When a single Co adatom at a B step (with a triangular microfacet) of Ir(111) is calculated with DFT (PBEsol) (remark: the same calculation in r2SCAN+rVV10 missed its lab check on barriers), the terrace migration energy for hopping, upper terrace is 0.309 eV, the edge-diffusion activation barrier at the lower step edge (hop mechanism) is 0.545 eV, the downhill hopping barrier across the step, from the upper edge is 0.358 eV, the Ehrlich-Schwoebel (ES) barrier, hopping mechanism, as descent saddle minus terrace saddle is 0.112 eV, the downhill exchange barrier at the step, from the upper edge is 0.781 eV and the Ehrlich–Schwoebel barrier for exchange (step-descent saddle energy minus terrace saddle energy) is 0.536 eV.